Simulation summary

CdZnTe2 (I-42d) by at 0 K, r2SCAN → maximum r_ij^S 5.70 pm/V, clamped (n³r/ε)_max with ε along the field 11.38 pm/V, max. n³r^S 122.3 pm/V
triclinic Tl5Sb10As3S22 (P1, No. 1) by r2SCAN+rVV10 → calculated band gap 1.67 eV